Computed values

Compound	Space group	Functional	Theoretical band gap [eV]
HfZr4Se10	P-3m1	rVV10	0.25